DFT results

Task: estimate the r²SCAN+rVV10 result for ZnAl3As3I2 in C2221.
Answer: formation energy -0.61 eV/atom

Q: What does PBE give for tetragonal LaY in P4/nmm, No. 129?
A: The formation energy is 0.03 eV/atom.